First-principles data

Crystal  Space group  Case  Functional  Remark  Result  measured
delafossite YCuO2  R-3m  at 600 K  DFT-r2SCAN  -  third-order anharmonic force in classically sampled thermal configurations as a percent of the harmonic force 27; % of heat-carrying phonon scattering from 4ph processes 25; percentage of κ_lat carried by phonon coherences 2  -
tetragonal CrCoSbO₆  P4₂nm  at a temperature of 300 K  r²SCAN+U  -  lattice component of thermal conductivity (κl) 21 W m⁻¹ K⁻¹; phonon thermal conductivity of the isotopically pure crystal 22 W m⁻¹ K⁻¹; lattice thermal conductivity at a crystallite size of 100 nm 12 W m⁻¹ K⁻¹; thermal diffusivity α (lattice only) 7.3 mm²/s; volumetric specific heat at constant volume 2.92 MJ/(m³ K); anharmonic linewidth/frequency (heat-capacity-weighted, %) 0.86  -
tetragonal Li₂Cu₂O₉S₂  P4₂  -  DFT-r2SCAN  -  total magnetic moment per atom 0.00 μB per atom  -
inverse spinel magnesium orthotitanate  Imma  -  DFT-HSE06  -  ε∞ 3.63; refractive index n 1.91; birefringence δ 0.223; optical reflectivity at photon energies below Eg 0.097; αel 8.36 Å³ per formula unit  Mg2TiO4 (cubic, Fd-3m): refractive index 1.959 (at 589 nm)
rhombohedral TlCsO₂  R-3m  -  DFT-r2SCAN  -  frequency of the highest phonon mode 418 cm-1; mean phonon frequency 196 cm-1; ΘD from the first moment of the phonon DOS 375 K; width of the largest phonon bandgap 13 cm-1; vibrational energy at 0 K 36.4 meV atom⁻¹; specific heat at constant volume at 298 K 0.245 J/(g K)  -
hexagonal CoNa₆S₄  P6₃mc  at a temperature of 300 K  DFT-r2SCAN  -  median mean free path (MFP) of heat-conducting phonons 17 nm; median group velocity of heat-carrying phonons 2.5 km/s; thermal-conductivity-weighted median phonon lifetime 6.1 ps  -
triclinic Ge₂S₅  P-1  -  r²SCAN+rVV10  without LO-TO splitting  highest Γ-point phonon frequency 499 cm-1  -
orthorhombic InBiSr₂S₅  Cmc2₁  -  r²SCAN+rVV10 and r²SCAN  -  average LO phonon energy 29 meV  -